Computed values

| Crystal | Space group | System | Functional | Remark | Result |
|---|---|---|---|---|---|
| pristine Cu(111) | - | ordered monolayer of the alcohol C18H38O (R-OH → RO* + ½ H2, R = octadecyl), surface density 4.55 molecules per nm², 1 in each cell | rev-vdW-DF2 | - | number of gauche torsions along the tails, Ng 0 per cell; average number of bonds to the surface 3 per molecule; avg. bond length, adsorbate O to substrate Cu 2.04 angstrom |
| 4H-SiC | P63mc | Fe on Si's site, 4H polytype, hexagonal (h) Si site, neutral, 1e20 defects/cm³ | HSE06 (partly with r²SCAN force constants) + T-matrix and Boltzmann transport | the same calculation in r2SCAN missed its lab check; from a small supercell, whose images affect the defect strongly | mean inverse phonon lifetime at 2 THz from the defect mass difference alone 0.076 ns⁻¹; mean inverse phonon lifetime at 3 THz from the defect mass difference alone 0.44 ns⁻¹; mean inverse phonon lifetime at 4 THz from the defect mass difference alone 1.8 ns⁻¹; mean inverse phonon lifetime at 6 THz from the defect mass difference alone 22 ns⁻¹; mean inverse phonon lifetime at 8 THz from the defect mass difference alone 99 ns⁻¹; mean inverse phonon lifetime at 12 THz from the defect mass difference alone 46 ns⁻¹ |
| hydroxylated α-cristobalite SiO2(101) (single silanols, 4.9 OH/nm²) | - | Hf atom (in C3H11HfO6Ti; bonded to 4 O, and to 2 O of the surface) of the adsorbed product of the step Hf-O-H* + Ti(OMe)4 → Hf-O-Ti(OMe)3* + MeOH (earlier: HfCl4 binds at O-H and loses Cl as HCl, then H2O replaces the grafted group's Cl with OH, releasing HCl (three times)), surface concentration Γ = 0.61 nm⁻² | r²SCAN ΔSCF on r²SCAN+rVV10 geometries | its lab check passed, but had no case like this; its calibration, in a metal, may not carry over; the product may have lower forms; less sure for a transition metal in a compound | Hf 4f7/2 binding energy (referenced to the vacuum level of the adsorbate-free surface, calibrated to one measured line) 22.47 eV |
| C2H6O2 binding to [In(H2O)6]³⁺ in water (giving [In(C2H6O2)(H2O)5]³⁺ + H2O) | - | ligand, in any protonation state: ethylene glycol | DLPNO-CCSD(T)/CBS//B3LYP-D4 plus ωB97M-V/SMD solvation with no outer waters | the same calculation in ωB97M-V/SMD missed its lab check; the method's mean absolute error on like measurements is 9.5 log units | log10 of the complex formation constant at 25 °C -0.6 |
| hydroxylated monoclinic HfO2(-111), with 2.3 terminal OH and 2.3 bridging OH per nm² | - | O atom (in C9H17HfN2O3; bonded to O and C) of the adsorbed product of the step O-Hf(C5H5)(NMe2)2* + O3 → O-Hf(C5H5)(NMe2)(NMeCH2-OOOH)* (earlier: HfCp(NMe2)3 binds at O-H and loses NMe2 as HNMe2), coverage 0.76 per nm² | r²SCAN on r²SCAN+rVV10 geometries | the product may have lower forms | ground-state Bader charge of O -0.52 e |
| Si0.5Ge0.5(100) with OH and H coadsorbed at the Si and Ge sites, respectively, of every dimer, on alternate sides of the row | - | C atom (in C2H6In; bonded to 3 H and In; one of 2 alike) of reacted InMe3 (split into C2H6In (on Ge and O) and CH3 (on Si)), surface concentration Γ = 0.82 nm⁻² | PBEsol ΔSCF on r²SCAN+rVV10 geometries | its lab check passed, but had no case like this; one random arrangement of the alloy; other products may be lower | C 1s binding energy (referenced to the vacuum level of the adsorbate-free surface, calibrated to one measured line) 288.01 eV |
| gas-phase dissociative electron attachment e⁻ + AlMe(OMe) → AlMe + OCH3⁻ | - | - | PBE0-D3(BJ)//ωB97X-D3(BJ) | not checked against measurements | 0 K thermochemical threshold energy 1.94 eV |
| CHNC(CH3)NC(ads) → CH3C(N)NC(ads) + CH(ads) on Ir(111) | - | - | RPBE//rev-vdW-DF2 | not checked against measurements | reaction energy at infinite separation of the adsorbed species 0.17 eV |